{"compound": "PtCu", "space_group": "R-3m", "method": "r²SCAN", "density ρ [g/cc]": 15.75, "mean nearest-neighbor separation [angstrom]": 2.563, "lattice parameter a [angstrom]": 2.699, "lattice parameter c [angstrom]": 25.93, "mean bond length between the Cu site and its 12 nearest neighbours [angstrom]": 2.631, "experimental value": "PtCu (rhombohedral mineral, R-3m): density 15.63 g/cm³ (calculated from X-ray cell)"}
{"compound": "ordered Ge0.5Sn0.5O2", "space_group": "P21/c", "method": "r²SCAN", "density ρ [g/cc]": 6.647, "mean nearest-neighbor separation [angstrom]": 1.911, "lattice parameter a [angstrom]": 5.455, "unit-cell edge length b [angstrom]": 4.620, "lattice parameter c [angstrom]": 5.468, "lattice parameter β (conventional cell) [°]": 112.2}
{"compound": "Mn3Mg2O8", "space_group": "P63mc", "method": "r²SCAN", "remark": "doubtful: the cells may differ in a second way, such as a distortion that only some of them made, so their differences needn't come from the stated change", "density ρ [g/cc]": 4.300, "mean nearest-neighbor separation [angstrom]": 1.902, "lattice parameter a [angstrom]": 5.731, "lattice parameter c [angstrom]": 9.270, "mean bond length between the Mn site and its 6 nearest neighbours [angstrom]": 1.904}
{"compound": "ordered SnCl1.5Br0.5", "space_group": "Cmcm", "method": "r²SCAN+rVV10", "density ρ [g/cc]": 3.522, "mean nearest-neighbor separation [angstrom]": 2.729, "lattice parameter a [angstrom]": 4.532, "unit-cell edge length b [angstrom]": 12.45, "lattice parameter c [angstrom]": 14.16, "Cl-site bond distance averaged over the first neighbor shell [angstrom]": 3.231}
{"compound": "Cs3SO4Cl", "space_group": "P-43m", "method": "HSE06", "density ρ [g/cc]": 3.401, "mean nearest-neighbor separation [angstrom]": 2.243, "lattice parameter a [angstrom]": 6.374, "mean bond length between the Cl site and its 6 nearest neighbours [angstrom]": 3.187}
{"compound": "BaCaPI", "space_group": "R3m", "method": "r²SCAN", "density ρ [g/cc]": 3.978, "mean nearest-neighbor separation [angstrom]": 3.108, "lattice parameter a [angstrom]": 4.518, "lattice parameter c [angstrom]": 23.76, "mean bond length between the I site and its 6 nearest neighbours [angstrom]": 3.561}
{"compound": "In4AsN3", "space_group": "Pm-3m", "method": "r²SCAN", "density ρ [g/cc]": 7.756, "mean nearest-neighbor separation [angstrom]": 2.489, "lattice parameter a [angstrom]": 4.978, "average bond length from N to its 6 closest atoms [angstrom]": 2.489, "average bond length from As to its 6 closest atoms [angstrom]": 2.489}
{"compound": "Pb5SnS6", "space_group": "P-31m", "method": "r²SCAN", "density ρ [g/cc]": 6.998, "mean nearest-neighbor separation [angstrom]": 2.973, "lattice parameter a [angstrom]": 7.101, "lattice parameter c [angstrom]": 7.320, "mean bond length between the S site and its 6 nearest neighbours [angstrom]": 2.992}
{"compound": "Al2Ga3N3Sb2", "space_group": "R3m", "method": "r²SCAN", "density ρ [g/cc]": 5.272, "mean nearest-neighbor separation [angstrom]": 2.072, "lattice parameter a [angstrom]": 3.139, "lattice parameter c [angstrom]": 60.77, "mean bond length between the Sb site and its 4 nearest neighbours [angstrom]": 3.028}
{"compound": "LaTaSbO", "space_group": "P4/nmm", "method": "GGA-PBEsol", "density ρ [g/cc]": 9.149, "mean nearest-neighbor separation [angstrom]": 2.599, "lattice parameter a [angstrom]": 4.080, "lattice parameter c [angstrom]": 9.978, "mean bond length between the Sb site and its 4 nearest neighbours [angstrom]": 2.833}
{"compound": "Al3GaN3As", "space_group": "Amm2", "method": "r²SCAN", "density ρ [g/cc]": 4.223, "mean nearest-neighbor separation [angstrom]": 1.999, "lattice parameter a [angstrom]": 3.308, "unit-cell edge length b [angstrom]": 6.808, "lattice parameter c [angstrom]": 9.345, "mean bond length between the As site and its 4 nearest neighbours [angstrom]": 2.267}
{"compound": "Zr2ScLa3Mg2O2", "space_group": "Fmmm", "method": "r²SCAN", "density ρ [g/cc]": 5.397, "mean nearest-neighbor separation [angstrom]": 2.551, "lattice parameter a [angstrom]": 8.841, "unit-cell edge length b [angstrom]": 9.784, "lattice parameter c [angstrom]": 10.31, "average bond length from Sc to its 2 closest atoms [angstrom]": 2.199}